Computed values

At the HSE06 ΔSCF on r2SCAN+rVV10 geometries level, a C atom (in C2H5; bonded to 2 H and C, and to Al of the surface) of reacted ZnEt2 (split into C2H5Zn (on O) and C2H5 (on Al)) on bare α-Al2O3(0001) (coverage 0.73 per nm²) (remark: not checked against measurements; other products may be lower) shows a core-level C 1s binding-energy shift (relative to C bonded to 2 H, C and Zn in gaseous ZnEt2) of -1.68 eV.